Computed values

formula	system	method	remark	result
Zn2SnO4 (P4122) with F on 6.25% of the O sites (3.1×10²¹ cm⁻³)	periodic array of neutral dopants, site beside 3 Zn and 1 Sn, at the undoped r2SCAN lattice, site symmetry 1, no spin-orbit coupling	TASK on r2SCAN geometries	the same calculation in HSE06 missed its lab check; another form is close in energy, and other methods may prefer it	computed Eg(doped) − Eg(undoped), taken between host-like band edges -0.268 eV
*N2O → *NO + *N on CH2CHCHCH2*-precovered Mo(110), 1.8 CH2CHCHCH2* nm⁻²	1.12 nm² cell	r2SCAN+rVV10//rev-vdW-DF2	the same calculation in rev-vdW-DF2 missed its lab check on clean surfaces' barriers; the layer rearranges into a higher form than its reference, and a lower one may exist; an adsorbed state may be short-lived; it may split as it lands; the layer has a lower arrangement that the search missed	activation energy from the adsorbed reactant 0.47 eV